Calculated properties

With transition-state theory on HSE06-D3(BJ)//r2SCAN+rVV10, we obtain for the etch step (*NH)3SiF + CH3F(g) → (*NH)2SiF2 + *NH(CH3) (CH3F breaking the Si-N back bond; NH in place of three of the site's O neighbours) on hydroxylated α-cristobalite SiO2(101) surface with a single-silanol density of 4.9 OH/nm² (1.63 nm² slab cell) (remark: r2SCAN+rVV10 missed its lab check on barriers) a log10 of the reaction rate per free site (s⁻¹) from the gas at 1 Torr and 25 °C of -42.3, a log10 of the reaction rate per free site (s⁻¹) from the gas at 1 Torr and 250 °C of -23.6, a log10 of the reaction rate per free site (s⁻¹) from the gas at 1 Torr and 600 °C of -13.3, a log10 of the unimolecular rate constant in s⁻¹ at 25 °C, adsorbed state to transition state of -37.6, a log10 of the unimolecular rate constant in s⁻¹ at 250 °C, adsorbed state to transition state of -16.8 and a log10 of the unimolecular rate constant in s⁻¹ at 600 °C, adsorbed state to transition state of -5.7. Calculations on the reaction GeCl2(g) → GeCl2* (addition to dangling bonds; the Ge atom bridges the two sites) at two bonded surface atoms (bare Si and bare Si) on otherwise H-passivated Si(110) surface (in-plane supercell area 1.25 nm²) with transition-state theory on HSE06-D3(BJ)//r2SCAN+rVV10 with a CCSD(T) cluster correction (remark: r2SCAN+rVV10 missed its lab check on barriers; a barrierless path may exist; a lower path may exist) yield a log10 of the reaction rate per free site in s⁻¹ from the gas at 1 Torr and 800 °C of 4.3, a log10 of the reaction rate per free site in s⁻¹ from the gas at 1 Torr and 1000 °C of 3.9, a log10 of the rate coefficient in s⁻¹ for crossing the barrier out of the adsorbed state at 400 °C of 11.5, a log10 of the rate coefficient in s⁻¹ for crossing the barrier out of the adsorbed state at 600 °C of 11.7, a log10 of the rate coefficient in s⁻¹ for crossing the barrier out of the adsorbed state at 800 °C of 11.8 and a log10 of the rate coefficient in s⁻¹ for crossing the barrier out of the adsorbed state at 1000 °C of 11.9. With transition-state theory on HSE06-D3(BJ)//r2SCAN+rVV10 with a ωB97M-V cluster correction, we obtain for the reaction SiH2Cl2(g) → SiH2Cl* + Cl* (dissociative adsorption; SiH2Cl goes to the Ge atom and Cl to the Si atom) at the two atoms of one dimer (bare Ge and bare Si) on Ge(001)-(2×1) with all other surface sites capped by H (in-plane supercell area 2.56 nm²) (remark: r2SCAN+rVV10 missed its lab check on barriers; a barrierless path may exist) a log10 of the reaction rate per free site in s⁻¹ from the gas at 1 Torr and 300 °C of 3.1, a log10 of the reaction rate per free site in s⁻¹ from the gas at 1 Torr and 400 °C of 2.8, a log10 of the reaction rate per free site in s⁻¹ from the gas at 1 Torr and 500 °C of 2.6, a log10 of the rate coefficient in s⁻¹ for crossing the barrier out of the adsorbed state at 300 °C of 10.0, a log10 of the rate coefficient in s⁻¹ for crossing the barrier out of the adsorbed state at 400 °C of 10.2 and a log10 of the rate coefficient in s⁻¹ for crossing the barrier out of the adsorbed state at 500 °C of 10.4.